protoenstatite (MgSiO₃) | r²SCAN | density: 3.10 g/cc | E_compound − E_competing phases: 6 meV atom⁻¹ | cohesive energy of the solid: 6.04 eV per atom; vs lab value: density 3.1 g/cm³ (protoenstatite, theoretical (X-ray) density)